First-principles data

## NiCo3B2 (No. 42)
PET-OMat-S (machine-learned potential) results
volume: 9 Å³ per atom

## niobium disulphide (No. 166), (0001) biaxial strain, ε∥ = +2.4%, ε⊥ = 0
HSE06+D3(BJ) results
computed band gap: 0.0 eV
experimental value: unstrained NbS2 (2H, P63/mmc): band gap 0 eV (a metal, no gap)

## YTaN2O (No. 14)
MACE-MPA-0 (machine-learned potential) results
shear modulus (Hill average): 77.20 GPa
Young's modulus (Hill average): 202.5 GPa
Poisson's ratio (Hill average): 0.312
longitudinal speed of sound in a polycrystal: 5.896 km/s
transverse speed of sound in a polycrystal: 3.084 km/s
elastic Debye temperature: 438.6 K

## C16H22Br6F2N2Pb (No. 2)
rVV10 results
computed band gap: 0.8 eV